Computed values

crystal & symmetry & theory & remark & formation energy from the elements [eV/atom] & experiment \\
\hline
K$_3$Cd$_2$Cl$_7$ & I4/mmm & SevenNet-0 (machine-learned potential) & - & -1.59 & - \\
Au₂CdCe & Fm3̄m & r2SCAN & - & -0.63 & - \\
Hf$_4$SnPbAs$_6$ & I$\bar{4}$2m & rMS-RPBEl & - & -0.55 & - \\
Sn$_3$TeS$_2$Se$_3$ & P3m1 & r2SCAN+D3(BJ) & - & -0.41 & - \\
HfGeO4 & Pmn21 & PBEsol & doubtful: two programs disagree under PBEsol & -2.57 & - \\
YAg$_2$Al & P6$_3$/mmc & vdW-DF & doubtful: it includes the strain energy of another functional's geometry & -0.31 & - \\
ordered CdSe$_{0.25}$Te$_{0.75}$ & Pmm2 & HSE06 & - & -0.62 & - \\
SrCrO$_4$ & I4$_1$/amd & mBEEF & doubtful: it includes the strain energy of another functional's geometry & -2.53 & SrCrO4 (monoclinic, P21/c): formation enthalpy = -1435 kJ/mol \\
NaLaTi$_2$O$_6$ & C2/m & r2SCAN & - & -3.24 & - \\
TaMoW$_8$ & P$\bar{1}$ & r2SCAN & - & -0.05 & - \\
Ag$_2$HgPbS$_2$Te$_2$ & Fmm2 & rVV10 & - & -0.09 & - \\
Cu$_5$InSb & P4/mmm & PET-OMat-S (machine-learned potential) & - & 0.10 & - \\